Crystal, Symmetry, Case, Method, Remark, Surface energy [J/m2]
Pd₅Zn₂Al(100) surface, I4/mmm, film thickness 8.0 Å, r2SCAN, -, 1.5
Co₃Pd(100) surface, I4/mmm, film thickness 7.2 Å, HISS, doubtful: it includes the strain energy of another functional's geometry, 1.2
Sr₄SbBr₅(010) surface, C2/m, film thickness 4.6 Å, HSE06, -, 0.3
Ba₅Sr₄Mg(101) surface, P4/mmm, film thickness 12.9 Å, r2SCAN+SOC, doubtful: it includes the strain energy of another functional's geometry, 0.4
SrCuMnSe₃(110) surface, Cmcm, film thickness 3.7 Å, r2SCAN, -, 0.4
Hf₂TaGe₆(001) surface, C222, film thickness 20.7 Å, PBEsol, -, 1.8
InMnVF₆(11-20) surface, P312, film thickness 8.2 Å, PET-OMat-S (machine-learned potential), -, 0.4
MoRuIrO₆(11-20) surface, P3m1, film thickness 6.9 Å, PBEsol, doubtful, 1.4
Mg₂BN₂Br(010) surface, C2/c, film thickness 9.9 Å, HSE06, -, 0.8
LiMgBN₂(100) surface, I-4m2, film thickness 3.8 Å, revTPSS, doubtful: it includes the strain energy of another functional's geometry, 0.7
NaCl-type SnAs(110) surface, -, film thickness 12.1 Å, LDA, doubtful: it includes the strain energy of another functional's geometry, 0.7
Mg2Zn3S5, Imm2, "(100) surface, 7.7 Å film", r2SCAN+D4, -, 0.7
CsRb₂MgBr₅(100) surface, Immm, film thickness 10.5 Å, r2SCAN+SOC, -, 0.2
TaRuRhGe, I-4m2, "(100) surface, 8.0 Å film", r2SCAN+D3(BJ), -, 2.9
Ti₈In(100) surface, I4/mmm, film thickness 17.7 Å, MACE-MPA-0 (machine-learned potential), -, 2.0
TaNbN, P21/m, "(010) surface, 9.3 Å film", PET-OMAD-S (machine-learned potential), -, 2.8
HfTiSi, P-62m, "(10-10) surface, 18.0 Å film", rev-vdW-DF2, doubtful: it includes the strain energy of another functional's geometry, 2.6
Sc₂CuSe(010) surface, Cmcm, film thickness 10.5 Å, r2SCAN, -, 0.4
Mg₂Ga₂Al₃(100) surface, C2/m, film thickness 4.7 Å, PET-OMat-S (machine-learned potential), -, 0.7
Y₃PtAl₃Si₂(10-10) surface, P-62m, film thickness 17.8 Å, PBEsol, -, 1.3
Hf₂RuAl₃(10-10) surface, P6₃/mmc, film thickness 13.6 Å, SevenNet-0 (machine-learned potential), -, 1.4
Mg5In4Al, P4/mmm, "(101) surface, 9.4 Å film", r2SCAN+SOC, doubtful: it includes the strain energy of another functional's geometry, 0.7
SrRh₂Sn₂(101) surface, I4/mmm, film thickness 8.2 Å, PET-OMat-S (machine-learned potential), -, 1.0
YScIr(001) surface, Pnma, film thickness 12.8 Å, vdW-DF3-opt2, doubtful: it includes the strain energy of another functional's geometry, 1.3